With r2SCAN, we obtain for interstitial H in PaCoSi3 (I4mm) a binding energy of one added H atom of -0.48 eV and a volume that one added H atom takes up of 2.5 Å³.

With r2SCAN, we obtain for a H(i) center in La6Ni4RuAl3Sn (P-6m2) a binding energy of one added H atom of 0.63 eV, a volume that one added H atom takes up of 3.5 Å³ and a change of the cell's net moment with one H atom added of 0.00 μB.

With BEEF-vdW, we obtain for a H(i) center in ScCu2Si2 (I4/mmm) a binding energy of one added H atom of -1.11 eV, a volume that one added H atom takes up of 2.5 Å³ and a change of the cell's net moment with one H atom added of 0.00 μB.

Calculations on a H(i) center in ReAlSi (I4mm) with r2SCAN yield a binding energy of one added H atom of -1.64 eV, a volume that one added H atom takes up of 3.4 Å³ and a change of the cell's net moment with one H atom added of 0.00 μB.

With r2SCAN, we obtain for a H(i) center in AuCu3-type TbAl3 (remark: 4f moments left out) a binding energy of one added H atom of -0.52 eV, a volume that one added H atom takes up of 4.4 Å³ and a change of the cell's net moment with one H atom added of 0.00 μB.

With r2SCAN, we obtain for a H(i) center in YNiB4 (Cmmm) a binding energy of one added H atom of -0.98 eV, a volume that one added H atom takes up of 2.6 Å³ and a change of the cell's net moment with one H atom added of 0.00 μB.

Calculations on interstitial H in Ca5Pd2Ge (I4/mcm) with r2SCAN yield a binding energy of one added H atom of 1.01 eV, a volume that one added H atom takes up of -3.8 Å³ and a change of the cell's net moment with one H atom added of -0.36 μB.

With r2SCAN, we obtain for a H(i) center in ThCo2B2C (I4/mmm) a binding energy of one added H atom of -0.45 eV, a volume that one added H atom takes up of 3.2 Å³ and a change of the cell's net moment with one H atom added of 0.00 μB.

With PBEsol, we obtain for interstitial H in TbNi2B6 (Cmmm) (remark: 4f moments left out) a binding energy of one added H atom of -0.70 eV, a volume that one added H atom takes up of 2.0 Å³ and a change of the cell's net moment with one H atom added of 0.00 μB.

Calculations on interstitial H in LaSmThAl6 (P6mm) with r2SCAN (remark: 4f moments left out) yield a binding energy of one added H atom of 0.60 eV, a volume that one added H atom takes up of -2.3 Å³ and a change of the cell's net moment with one H atom added of 0.00 μB.

Calculations on a H(i) center in GdPdTl (P-62m) with r2SCAN yield a binding energy of one added H atom of 0.26 eV, a volume that one added H atom takes up of 2.9 Å³ and a change of the cell's net moment with one H atom added of -44.69 μB.

Calculations on a H(i) center in Zr3Cu4Si6 (I4/mmm) with r2SCAN yield a binding energy of one added H atom of -0.46 eV, a volume that one added H atom takes up of 2.7 Å³ and a change of the cell's net moment with one H atom added of 0.00 μB.

With r2SCAN, we obtain for a H(i) center in Pd2Ga (Pnma) a binding energy of one added H atom of -0.42 eV, a volume that one added H atom takes up of 3.5 Å³ and a change of the cell's net moment with one H atom added of 0.00 μB.

With r2SCAN, we obtain for interstitial H in LaYCu4 (P6/mmm) a binding energy of one added H atom of 0.47 eV, a volume that one added H atom takes up of 2.9 Å³ and a change of the cell's net moment with one H atom added of 0.00 μB.

Calculations on a H(i) center in LiPtAlSi (F-43m) with r2SCAN yield a binding energy of one added H atom of 0.28 eV, a volume that one added H atom takes up of 41.8 Å³ and a change of the cell's net moment with one H atom added of 0.00 μB.

With r2SCAN, we obtain for a H(i) center in YPdCu4 (P-6m2) a binding energy of one added H atom of 0.10 eV, a volume that one added H atom takes up of 2.0 Å³ and a change of the cell's net moment with one H atom added of 0.00 μB.

With r2SCAN, we obtain for interstitial H in LaPt4B4 (P42/n) a binding energy of one added H atom of -0.93 eV, a volume that one added H atom takes up of 2.9 Å³ and a change of the cell's net moment with one H atom added of 0.00 μB.

Calculations on a H(i) center in Nd3Lu4Mg13 (P4mm) with r2SCAN (remark: 4f moments left out) yield a binding energy of one added H atom of 1.25 eV, a volume that one added H atom takes up of 2.1 Å³ and a change of the cell's net moment with one H atom added of 0.98 μB.

With r2SCAN, we obtain for interstitial H in YCu4Al (Cmmm) a binding energy of one added H atom of 0.16 eV, a volume that one added H atom takes up of 1.1 Å³ and a change of the cell's net moment with one H atom added of 0.00 μB.

Calculations on interstitial H in SrLaAl6 (P-6m2) with r2SCAN yield a binding energy of one added H atom of 0.26 eV, a volume that one added H atom takes up of -2.2 Å³ and a change of the cell's net moment with one H atom added of 0.00 μB.

With r2SCAN, we obtain for a H(i) center in Y3Ni2PdIn3 (P-62m) a binding energy of one added H atom of 0.86 eV, a volume that one added H atom takes up of 1.9 Å³ and a change of the cell's net moment with one H atom added of 0.00 μB.

Calculations on a H(i) center in TaWB2 (Amm2) with r2SCAN yield a binding energy of one added H atom of -1.42 eV, a volume that one added H atom takes up of 2.5 Å³ and a change of the cell's net moment with one H atom added of 0.00 μB.

With r2SCAN, we obtain for a H(i) center in SmY2Pd2 (R-3) (remark: 4f moments left out) a binding energy of one added H atom of 1.09 eV, a volume that one added H atom takes up of -0.2 Å³ and a change of the cell's net moment with one H atom added of 0.00 μB.

Calculations on a H(i) center in Ca2YPt (P2_1/c) with r2SCAN yield a binding energy of one added H atom of 0.88 eV, a volume that one added H atom takes up of -17.3 Å³ and a change of the cell's net moment with one H atom added of 0.00 μB.